Calculated properties

r2SCAN run on Zr4RhAg (P4/mmm) finished: interband ε2 (0.5 eV) = 67, interband ε2 (0.75 eV) = 60, interband ε2 (1 eV) = 34, interband ε2 (1.25 eV) = 33, interband ε2 (1.5 eV) = 30, interband ε2 (2 eV) = 26
r2SCAN run on Cu2 Li1 P2 (#139) finished: interband ε2 (3 eV) = 10, interband ε2 (5 eV) = 9.7
r2SCAN run on Ga7 In6 (#166) finished: interband ε2 (3 eV) = 4.5, interband ε2 (5 eV) = 0.94
r2SCAN run on Ag1 Au1 Zn3 (#62) finished: interband ε2 (3 eV) = 10, interband ε2 (5 eV) = 3.4
r2SCAN run on Ir2 Rh6 Zn1 (#12) finished: interband ε2 (3 eV) = 17, interband ε2 (5 eV) = 5.0
r2SCAN run on Ag3 Ca2 Ga4 Mg1 (#115) finished: interband ε2 (3 eV) = 7.4, interband ε2 (5 eV) = 4.3
r2SCAN run on Ga1 Ho6 Ni2 (#71) finished: interband ε2 (0.5 eV) = 60, interband ε2 (0.75 eV) = 46, interband ε2 (1 eV) = 40, interband ε2 (1.25 eV) = 31, interband ε2 (1.5 eV) = 27, interband ε2 (2 eV) = 20
r2SCAN run on As1 La1 Ni1 O1 (#129) finished: interband ε2 (3 eV) = 6.2, interband ε2 (5 eV) = 5.0
r²SCAN+rVV10 run on As3 Se1 Sn4 (#65) finished: interband ε2 (3 eV) = 18, interband ε2 (5 eV) = 3.0
r2SCAN run on Ga4 Yb1 (#139) finished: interband ε2 (0.5 eV) = 76, interband ε2 (0.75 eV) = 63, interband ε2 (1 eV) = 37, interband ε2 (1.25 eV) = 29, interband ε2 (1.5 eV) = 25, interband ε2 (2 eV) = 27
r2SCAN run on CaIn5 (Immm) finished: interband ε2 (3 eV) = 5.8, interband ε2 (5 eV) = 2.8
r2SCAN run on Al2 Ir3 Mg1 (#65) finished: interband ε2 (3 eV) = 12, interband ε2 (5 eV) = 7.1
r2SCAN run on Pd5 Si1 Zr1 (#123) finished: interband ε2 (3 eV) = 16, interband ε2 (5 eV) = 8.7
r2SCAN run on Ge1 Ni2 Zr2 (#127) finished: interband ε2 (0.5 eV) = 40, interband ε2 (0.75 eV) = 35, interband ε2 (1 eV) = 43, interband ε2 (1.25 eV) = 40, interband ε2 (1.5 eV) = 28, interband ε2 (2 eV) = 22
r2SCAN run on Pd6Zn5Sb (Cmmm) finished: interband ε2 (0.5 eV) = 91, interband ε2 (0.75 eV) = 61, interband ε2 (1 eV) = 36, interband ε2 (1.25 eV) = 22, interband ε2 (1.5 eV) = 14, interband ε2 (2 eV) = 8.3
r²SCAN+rVV10 run on Ba1 S2 Y1 (#160) finished: interband ε2 (3 eV) = 1.2, interband ε2 (5 eV) = 4.5